Computed values

| formula | symmetry | system | method | result |
|---|---|---|---|---|
| wurtzite zinc oxide | P63mc | Si(Zn)–Va(Zn) complex, +2 charge state, spin-1, near-Cs symmetry | PBEsol on HSE06 geometries | combined contribution of all oxygen atoms to the net spin magnetisation 1.72 electrons; combined contribution of all silicon atoms to the net spin magnetisation 0.00 electrons; combined contribution of all zinc atoms to the net spin magnetisation 0.28 electrons |
| monoclinic zirconia | - | point defect Si(Zr), charge state -1, total spin 1/2, approximate point group C1 | DD-PBE0 on HSE06 geometries | combined contribution of all oxygen atoms to the net spin magnetisation 0.34 electrons; combined contribution of all silicon atoms to the net spin magnetisation 0.61 electrons; combined contribution of all zirconium atoms to the net spin magnetisation 0.05 electrons |
| alpha-quartz SiO2 | P3221 | interstitial O, charge -1, spin 1/2, about C1 symmetry | hybrid DFT (HSE06) | combined contribution of all oxygen atoms to the net spin magnetisation 1.03 electrons; combined contribution of all silicon atoms to the net spin magnetisation -0.03 electrons |
| anatase titanium dioxide | - | point defect Sn(Ti), spin-1/2 center with charge +1 and roughly C_2v symmetry | r2SCAN on HSE06 geometries | combined contribution of all oxygen atoms to the net spin magnetisation 1.07 electrons; combined contribution of all tin atoms to the net spin magnetisation -0.01 electrons; combined contribution of all titanium atoms to the net spin magnetisation -0.06 electrons |
| rutile tin dioxide | - | point defect Si(Sn), spin-1/2 center with charge +1 and roughly C_2v symmetry | r2SCAN on HSE06 geometries | combined contribution of all oxygen atoms to the net spin magnetisation 1.03 electrons; combined contribution of all silicon atoms to the net spin magnetisation -0.01 electrons; combined contribution of all tin atoms to the net spin magnetisation -0.02 electrons |